Simulation summary

According to PET-OMat-S+D3(BJ) (machine-learned potential), rhombohedral InGaSSe₂ [R3m] has a ΔEf of -0.61 eV atom⁻¹.
According to PET-OMat-S (machine-learned potential), trigonal Co₃Ag₂Cu₃ [P3m1] has a ΔEf of 0.19 eV atom⁻¹.
At the DFT (r2SCAN) level, Pd5InP [P4/mmm] shows a ΔEf of -0.61 eV atom⁻¹.
According to DFT (r2SCAN), tetragonal ZrGaIn₂ [I4/mmm] has a ΔEf of -0.41 eV atom⁻¹.
According to DFT (PBEsol), Al5As4Sb [I-4m2] has a ΔEf of -0.35 eV atom⁻¹.
At the hybrid DFT (HSE06) level, Mg3WN3 [Cmcm] shows a ΔEf of -0.61 eV atom⁻¹.
At the DFT (PBEsol) level, orthorhombic LaSi₂Ge₃ [Imm2] shows a ΔEf of -0.31 eV atom⁻¹.
At the DFT (r2SCAN) level, monoclinic InAl₃GaPAs₄ [Cm] shows a ΔEf of -0.55 eV atom⁻¹.
At the DFT (PBEsol) level, monoclinic CuBi₂ReO₆ [C2/m] shows a ΔEf of -1.13 eV atom⁻¹.
According to hybrid DFT (HSE06), tetragonal silver aluminum telluride [I-42d] has a ΔEf of -0.50 eV atom⁻¹.
According to DFT (PBEsol), tetragonal WTiSi₄ [P4/nmm] has a ΔEf of -0.48 eV atom⁻¹.
At the RPA@r2SCAN level, B1 tantalum carbide shows a ΔEf of -0.72 eV atom⁻¹. When it is measured, the formation enthalpy is -34 kcal/mol (298 K).
At the DFT (PBEsol) level, Ta2CoNi3 [R-3m] shows a ΔEf of -0.27 eV atom⁻¹.
According to MACE-MPA-0 (machine-learned potential), trigonal Nb₄WMo [P-3m1] has a ΔEf of -0.05 eV atom⁻¹.
At the MS-PBEl level, rhombohedral LiIrSSe [R3m] shows a ΔEf of -0.45 eV atom⁻¹.
At the WC level, ZnPbP2 [I-42d] shows a ΔEf of 0.05 eV atom⁻¹.